Calculated properties

The etch step (*O)3Si(CF3) + HCl(g) → (*O)3SiCl + CHF3(g) (HCl replacing CF3) on low-cristobalite SiO₂(101) carrying 4.9 single silanol (≡Si–OH) sites per nm² (simulation box with 1.63 nm² in-plane area) was studied in HSE06-D3(BJ)//r2SCAN+rVV10 with a CCSD(T) cluster correction (remark: r2SCAN+rVV10 missed its lab check on barriers), where its activation energy from the adsorbed state equals 2.95 eV, its TS energy relative to isolated reactants equals 2.67 eV and its Ea,rev (from adsorbed products) equals 4.36 eV. The etch step (*Si)2GeCl2 + Cl2(g) → (*Si)GeCl3 + *SiCl (Cl2 breaking the Ge-Si back bond; once the site has reacted with 1 Cl2) on Si0.5Ge0.5(100)-(2×1), with one Cl on each dimer atom (at a site where one Ge atom starts bonded to Cl at 2.14, Cl at 2.24, Si at 2.37, Si at 2.46 Å, 1.22 nm² cell) was studied in RPBE//r2SCAN+rVV10 (remark: r2SCAN+rVV10 missed its lab check on barriers; a lower path may exist; includes the strain of a crowded layer; one random arrangement of the alloy), where its activation energy from the adsorbed state equals 1.07 eV, its transition state energy with respect to the separated reactants equals 1.24 eV, its reverse activation energy equals 2.56 eV and its overall energy barrier (largest energy rise from any state to any later state) equals 1.24 eV. Within rev-vdW-DF2//r2SCAN+rVV10, the reaction O-H* + MoO2Cl2 → O-MoO2Cl* + HCl on a-MoO₃ with 4.1 OH/nm² (Mo native oxide model) (1.46 nm² of surface per supercell) (remark: r2SCAN+rVV10 missed its lab check on barriers; from a constrained structure, not a true saddle; one patch of a glass that a learned potential made) is found to have an activation barrier from the adsorbed state of 0.92 eV and an ETS relative to the separated reactants of 0.16 eV. The reaction N-Hf(NH2)2(NMe2)* + NH3 → N-Hf(NH2)3* + HNMe2 (co-reactant's ligand exchange; following N-H* + Hf(NMe2)4 → N-Hf(NMe2)3* + HNMe2 and then N-Hf(NMe2)3* + NH3 → N-Hf(NH2)(NMe2)2* + HNMe2 and then N-Hf(NH2)(NMe2)2* + NH3 → N-Hf(NH2)2(NMe2)* + HNMe2; the grafted Hf is bonded to one N, one NH and one NH2 of the surface) on NH₂/NH-terminated β-Si₃N₄(0001) (6.0 NH₂ nm⁻², 6.0 NH nm⁻²) (slab model with a 1.50 nm² lateral cell) was studied in ωB97M-V//r2SCAN+rVV10 (remark: r2SCAN+rVV10 missed its lab check on barriers), where its activation energy from the adsorbed state equals 1.02 eV, its ETS relative to separated reactants equals 0.34 eV, its Ea,rev (from adsorbed products) equals 0.87 eV and its overall energy barrier including desorption (largest rise from any state to a later one) equals 1.05 eV.